{"formula": "cubic K2GeF6", "case": "(110) facet, slab thickness = 11.6 Å", "xc": "GAM", "remark": "doubtful: it includes the strain energy of another functional's geometry", "E_surf [J/m^2]": 0.17}
{"formula": "MoSi2-type Au2Al", "sg": "I4/mmm, #139", "case": "(101) facet, slab thickness = 12.4 Å", "xc": "r2SCAN+SOC", "E_surf [J/m^2]": 1.27}
{"formula": "Zr2VMnGe2", "sg": "P-4m2, #115", "case": "(001) facet, slab thickness = 14.1 Å", "xc": "PET-OMat-S (machine-learned potential)", "E_surf [J/m^2]": 1.51}
{"formula": "TaCo", "sg": "Cmcm, #63", "case": "(010) facet, slab thickness = 8.3 Å", "xc": "SOGGA", "remark": "doubtful: it includes the strain energy of another functional's geometry", "E_surf [J/m^2]": 3.15}
{"formula": "Rb2NbO3F", "sg": "I4mm, #107", "case": "(100) facet, slab thickness = 6.0 Å", "xc": "DFT-PBEsol", "E_surf [J/m^2]": 0.67}
{"formula": "BaTeSe", "sg": "Imm2, #44", "case": "(100) facet, slab thickness = 8.7 Å", "xc": "r2SCAN+SOC", "remark": "doubtful: it includes the strain energy of another functional's geometry", "E_surf [J/m^2]": 0.47}
{"formula": "BaSr3Zn2", "sg": "C2/m", "case": "(110) surface, 4.3 Å film", "xc": "DFT-r2SCAN", "E_surf [J/m^2]": 0.47}
{"formula": "LaAg2Zn", "sg": "R-3m, #166", "case": "(10-10) facet, slab thickness = 7.9 Å", "xc": "DFT-PBEsol", "remark": "doubtful: the cells may differ in a second way, such as a distortion that only some of them made, so their differences needn't come from the stated change", "E_surf [J/m^2]": 0.93}
{"formula": "AuCu3-type YSn3", "case": "(111) facet, slab thickness = 10.7 Å", "xc": "CHGNet 0.3.0 (machine-learned potential)", "E_surf [J/m^2]": 0.33}
{"formula": "Au5Al", "sg": "P-62m, #189", "case": "(10-10) facet, slab thickness = 4.3 Å", "xc": "MACE-MPA-0 (machine-learned potential)", "E_surf [J/m^2]": 0.84}
{"formula": "Pb2SnS2Te", "sg": "P-3m1, #164", "case": "(10-10) facet, slab thickness = 7.4 Å", "xc": "SCAN+rVV10", "remark": "doubtful: it includes the strain energy of another functional's geometry", "E_surf [J/m^2]": 0.31}
{"formula": "HfAgCuIn", "sg": "F-43m, #216", "case": "(110) facet, slab thickness = 13.8 Å", "xc": "DFT-PBEsol", "remark": "doubtful: the cells may differ in a second way, such as a distortion that only some of them made, so their differences needn't come from the stated change", "E_surf [J/m^2]": 1.39}
{"formula": "Pb4SnS5", "sg": "C2/m, #12", "case": "(110) facet, slab thickness = 7.8 Å", "xc": "DFT-HSE06", "E_surf [J/m^2]": 0.29}
{"formula": "SrNiGe3", "sg": "I4mm", "case": "(100) surface, 4.3 Å film", "xc": "r2SCAN+rVV10", "E_surf [J/m^2]": 1.00}
{"formula": "Sc2Mn2CSi2", "sg": "I4/mmm, #139", "case": "(100) facet, slab thickness = 7.5 Å", "xc": "DFT-r2SCAN", "E_surf [J/m^2]": 1.63}
{"formula": "B20 PtAl", "sg": "P213, #198", "case": "(001) facet, slab thickness = 4.9 Å", "xc": "MEAM (force field)", "remark": "doubtful", "E_surf [J/m^2]": 1.24}
{"formula": "PtAg", "sg": "Pmmn, #59", "case": "(010) facet, slab thickness = 7.1 Å", "xc": "DFT (LDA)", "remark": "doubtful: it includes the strain energy of another functional's geometry", "E_surf [J/m^2]": 1.71}
{"formula": "Hf4IrAu", "sg": "P4/mmm, #123", "case": "(110) facet, slab thickness = 6.8 Å", "xc": "MS1", "remark": "doubtful: it includes the strain energy of another functional's geometry", "E_surf [J/m^2]": 1.93}
{"formula": "Mg6Ir2Rh", "sg": "P-3m1, #164", "case": "(0001) facet, slab thickness = 8.4 Å", "xc": "PET-OMAD-S (machine-learned potential)", "E_surf [J/m^2]": 1.13}
{"formula": "Pt4Pd5Zn", "sg": "Pmmm, #47", "case": "(110) facet, slab thickness = 4.5 Å", "xc": "DFT-PBEsol", "E_surf [J/m^2]": 1.73}
{"formula": "In4AlP2Sb3", "sg": "Imm2, #44", "case": "(010) facet, slab thickness = 8.8 Å", "xc": "DFT-HSE06", "E_surf [J/m^2]": 0.50}
{"formula": "Mg2Zn3Ga4", "sg": "Fmmm, #69", "case": "(110) facet, slab thickness = 8.8 Å", "xc": "DFT-r2SCAN", "remark": "doubtful: the cells may differ in a second way, such as a distortion that only some of them made, so their differences needn't come from the stated change", "E_surf [J/m^2]": 0.67}
{"formula": "Au2Cu", "sg": "I4/mmm, #139", "case": "(001) facet, slab thickness = 11.4 Å", "xc": "r2SCAN+rVV10", "remark": "doubtful: it includes the strain energy of another functional's geometry", "E_surf [J/m^2]": 1.11}
{"formula": "In3Ga2PSb4", "sg": "Imm2", "case": "(100) surface, 8.8 Å film", "xc": "DFT-HSE06", "remark": "doubtful: it includes the strain energy of another functional's geometry", "E_surf [J/m^2]": 0.41}
{"formula": "GaGe2Bi", "sg": "I-42d", "case": "(110) surface, 8.5 Å film", "xc": "HSEsol", "remark": "doubtful: it includes the strain energy of another functional's geometry", "E_surf [J/m^2]": 0.74}
{"formula": "Ba2RuO2Se2", "sg": "C2/m, #12", "case": "(010) facet, slab thickness = 8.0 Å", "xc": "r2SCAN+D3(BJ)-ATM", "remark": "doubtful: it includes the strain energy of another functional's geometry", "E_surf [J/m^2]": 0.81}
{"formula": "Sc2Pt4AlSi", "sg": "Amm2, #38", "case": "(010) facet, slab thickness = 5.3 Å", "xc": "PET-OMat-S (machine-learned potential)", "E_surf [J/m^2]": 1.67}
{"formula": "HfPt2", "sg": "I4/mmm, #139", "case": "(101) facet, slab thickness = 12.7 Å", "xc": "mBEEF", "remark": "doubtful: it includes the strain energy of another functional's geometry", "E_surf [J/m^2]": 1.91}
{"formula": "Ni3Cu", "sg": "Imm2, #44", "case": "(100) facet, slab thickness = 3.7 Å", "xc": "DFT-PBEsol", "E_surf [J/m^2]": 2.50}
{"formula": "Nb2WCN2", "sg": "P-6m2", "case": "(11-20) surface, 7.3 Å film", "xc": "DFT-r2SCAN", "E_surf [J/m^2]": 2.94}
{"formula": "La2FePdO6", "sg": "R-3, #148", "case": "(11-20) facet, slab thickness = 11.3 Å", "xc": "DFT-PBEsol", "remark": "not the ground state", "E_surf [J/m^2]": 0.73}
{"formula": "Fe2Co3Ni2", "sg": "R3m", "case": "(11-20) surface, 6.2 Å film", "xc": "DFT-r2SCAN", "E_surf [J/m^2]": 2.43}